DFT results

HSE06 (partly with r2SCAN force constants) + T-matrix and Boltzmann transport predicts that Fe on In's site in ZnInGaO4 (R3m) (ordered model, charge +1, 4 unpaired electrons, no free-carrier scattering, averaged over directions) (remark: the same calculation in r2SCAN missed its lab check on dopants that give free carriers; the defect's scattering is probably a little low; leaves out scattering by the defect's spin or reorientation; the change in the bonds probably reaches beyond the atoms calculated; the real, disordered material conducts heat much less well) has a 300 K lattice thermal conductivity at a defect density of 1E17 cm-3 of 24.6 W m-1 K-1, a κL at 300 K with 1 × 10¹⁸ defects/cm³ of 24.6 W m-1 K-1, a phonon thermal conductivity at 300 K and a defect density of 1 × 10¹⁹ cm⁻³ of 24.1 W m-1 K-1, a lattice thermal conductivity at 300 K for a defect concentration of 1 × 10²⁰ cm⁻³ of 21.0 W m-1 K-1 and a κph (T = 300 K, n_def = 1 × 10²¹ cm⁻³) of 12.9 W m-1 K-1.

rev-vdW-DF2 predicts that a 2-atom Mn cluster on bare β-Si3N4(0001) (lowest form found, unreacted with the surface) (remark: the same calculation in r2SCAN+rVV10 missed its lab check; the flat form may be barely stable, or a saddle; the surface is metastable, as it has a lower form) has an island binding energy per atom with respect to well-separated adatoms (> 0 if bound) of -0.55 eV, a reaction energy for cluster(N) → cluster(N−1) + isolated adatom, all adsorbed of -1.10 eV and a binding energy per atom relative to free atoms (positive = bound) of 3.71 eV.